Computed values

According to r2SCAN+D3(BJ)-ATM, neutral antisite silver on the palladium sublattice (Ag_Pd) in In4Ag2PdLa in R-3m (32-atom cell, from the pure elements) has a formation energy of 1.09 eV.
At the PBEsol level, a neutral missing gallium atom (v_Ga) (site 1 of 2) in Al3Ga4Sb7 in R3 (28-atom cell, from the pure elements) shows a formation energy of 2.30 eV.
According to MACE-MPA-0 (machine-learned potential), a neutral missing magnesium atom (v_Mg) (next to 1 Ir, 3 Mg and 3 Pd) in Pd2IrMg6 in P-3m1 (36-atom cell, from the pure elements) has a formation energy of 0.66 eV.
According to r2SCAN+D3(BJ), a neutral missing sulfur atom (v_S) (site 3 of 5) in MoW2S5Te in P3m1 (36-atom cell, from the pure elements) has a formation energy of 3.81 eV.
At the PET-OMAD-S (machine-learned potential) level, a neutral Pt-on-Ti antisite (10-fold site) in Ti2PtNiSi2 in R3m (24-atom cell, from the pure elements) shows a formation energy of 2.45 eV.
At the MACE-MPA-0 (machine-learned potential) level, a neutral missing tellurium atom (v_Te) (site 3 of 3) in a sheet of Ta2Te3 (30-atom cell, Ta-rich) shows a formation energy of 1.91 eV.
At the PBEsol level, neutral antisite magnesium on the aluminum sublattice (Mg_Al) (site 1 of 3) in Al9Mg5 in R-3m (56-atom cell, Mg-rich) shows a formation energy of 0.26 eV.
At the SevenNet-l3i5 (machine-learned potential) level, a neutral native zirconium interstitial (Zr_i) in AlGaZr in Pnma (24-atom cell, from the pure elements) shows a formation energy of 4.20 eV.